Task: estimate the r²SCAN result for interstitial fluorine adjacent to lanthanum replacing hafnium (F$_\text{i}$–La$_\text{Hf}$) in baddeleyite-type hafnium(IV) oxide (charge state -2) (remark: such values missed their lab check).
Answer: initial-state shift in O 1s core-electron binding energy (ΔCEBE) from its perfect-crystal value, for a single atom 3.0 Å from the defect center -0.41 eV, initial-state shift in O 1s core-electron binding energy (ΔCEBE) from its perfect-crystal value, for a single atom 3.1 Å from the defect center -0.60 eV, initial-state shift in O 1s core-electron binding energy (ΔCEBE) from its perfect-crystal value, for a single atom 3.3 Å from the defect center -0.47 eV, initial-state shift in O 1s core-electron binding energy (ΔCEBE) from its perfect-crystal value, for a single atom 3.4 Å from the defect center -0.55 eV, initial-state ΔE$_{B}$(O 1s), defective minus perfect crystal, for a single atom 3.6 Å from the defect centre (lower signed value of 2 site types there) -0.61 eV and initial-state O 1s core-level binding energy shift relative to the pristine crystal for an atom 3.6 Å from the defect center (higher value of 2 inequivalent site types at that distance) -0.55 eV